Calculated properties

## Ga4TeS3Se2 (P1)
DFT (PBE) results
mixing energy relative to Ga2S2Se and Ga2Te2Se in the Cc structure: 23.98 meV per atom